Simulation summary

TiTaB2 (space group P21/m); Meep, on r²SCAN; photomask dense-line image contrast: 96.7 %; two-pitch best-focus delta of the mask: 5.5 nm
NbCuSi (space group Pnma); Meep, on r²SCAN; photomask dense-line image contrast: 94.1 %; two-pitch best-focus delta of the mask: 5.9 nm
Pt2HgIn3 (space group Pn-3m); Meep, on r²SCAN+rVV10; photomask dense-line image contrast: 95.2 %; two-pitch best-focus delta of the mask: 11.0 nm
Ta2AgB3 (space group P-3m1); Meep, on r²SCAN+rVV10; photomask dense-line image contrast: 96.9 %; two-pitch best-focus delta of the mask: 5.4 nm
LiIr2Ga2Sn (space group P63/mmc); Meep, on r²SCAN; photomask dense-line image contrast: 97.0 %; two-pitch best-focus delta of the mask: 6.0 nm
hcp cobalt; Meep, on r²SCAN; photomask dense-line image contrast: 95.1 %; two-pitch best-focus delta of the mask: 11.9 nm
HgWS2 (space group P-3m1); Meep, on r²SCAN+rVV10 with the gap of HSE06; photomask dense-line image contrast: 96.5 %; two-pitch best-focus delta of the mask: 5.3 nm
TiTaN2 (space group P63/mmc); Meep, on r²SCAN; photomask dense-line image contrast: 98.7 %; two-pitch best-focus delta of the mask: 6.4 nm